Sr2FeTaO6 [P4/mmm] was studied in SCAN, where its net moment equals 0.47 μB per atom.
Within DFT (LDA), MnFePd3Ni3 [Pmmm] is found to have a net moment of 1.19 μB per atom.
Within DFT (r2SCAN), beta-NiZn [Pm-3m] (lattice parameters set to NiMn values) is found to have a net moment of 0.10 μB per atom.
TaTi3 [Fm-3m] was studied in DFT-PBE, where its net moment equals 0.31 μB per atom.
Within SCAN, CoNiCu [I4mm] is found to have a net moment of 0.81 μB per atom.
Mn3HgS3Se [Pm] was studied in DFT-PBEsol, where its net moment equals 1.87 μB per atom.
Within PBE+D3(BJ), InVTe4 [P-6m2] (opposite spins on successive (0001) layers) is found to have a net moment of 0.00 μB per atom.
NbVO4 [Cmmm] (+2.25% uniaxial deformation along [001], cell otherwise fixed) was studied in revTPSS, where its net moment equals 0.33 μB per atom.
Within hybrid DFT (HSE06), a sheet of CdMnCl4 is found to have a net moment of 0.83 μB per atom.
Fe3Co4Ni2Sn3 [P-3m1] was studied in DFT-PBEsol, where its net moment equals 1.19 μB per atom.
Within PBE0, goethite (HFeO2) [Pnma] (+1.5% [100] uniaxial strain) is found to have a net moment of 0.00 μB per atom.
Within DFT-PBE, NaVOH3 [P-1] (lattice parameters set to NaNbOH3 values) is found to have a net moment of 0.17 μB per atom.
Within PBE+U, Ba2Mn5Ge3O18 [P-6] is found to have a net moment of 0.54 μB per atom.
Within DFT-PBEsol, LaTiAl2O6 [P-3m1] is found to have a net moment of 0.10 μB per atom.
Within DFT (r2SCAN), siderite (iron(II) carbonate) (+1.5% [1-100] uniaxial strain) is found to have a net moment of 0.80 μB per atom.
Within DFT (LDA), full-Heusler FeCo2In (9 GPa) is found to have a net moment of 1.28 μB per atom.
Within DFT-PBE, Li2MnF6 (lithium hexafluoromanganate(IV)) [P-3m1] ((0001) biaxial strain, ε = +2%) is found to have a net moment of 0.33 μB per atom.
Within DFT-PBE, Co2Ni2Al3 [R-3m] is found to have a net moment of 0.37 μB per atom.
Within DFT (r2SCAN), elpasolite Cs2KCrF6 is found to have a net moment of 0.30 μB per atom.
Within PBE+U, KMnBO3 [P63/mmc] is found to have a net moment of 0.00 μB per atom.
VAlO3 [R-3] was studied in DFT-PBEsol, where its net moment equals 0.40 μB per atom.
Within rVV10, HfMoN2F2 [P-4m2] is found to have a net moment of 0.33 μB per atom.
Within DFT-PBE, Sc2Ni2N3Cl3 [P-6m2] is found to have a net moment of 0.24 μB per atom.
Within DFT (LDA), InFePBr [P4mm] is found to have a net moment of 0.55 μB per atom.
VPtS4 [P2/m] was studied in LDA (VWN), where its net moment equals 0.18 μB per atom.
Within DFT (r2SCAN), Mn2SeTe [P2/m] (-1.5% [001] uniaxial strain) is found to have a net moment of 0.00 μB per atom.
A sheet of NiBr2 (nickel dibromide) was studied in DFT (r2SCAN), where its net moment equals 0.67 μB per atom.
Cd2MnZnSe4 [Cm] was studied in DFT-PBE, where its net moment equals 0.62 μB per atom.
MgCdCo4O6 [P3m1] ((0001) biaxial strain, ε = +1.5%) was studied in DFT-PBE, where its net moment equals 1.00 μB per atom.
Within DFT (r2SCAN), CoCu2 [Fm-3m] is found to have a net moment of 0.71 μB per atom.
KLaV2O7 [P4/mmm] was studied in DFT (r2SCAN), where its net moment equals 0.00 μB per atom.
Within DFT-PBEsol, CaLu2CrO6 [R-3] (lattice parameters set to CaLa2CrO6 values) is found to have a net moment of 0.20 μB per atom.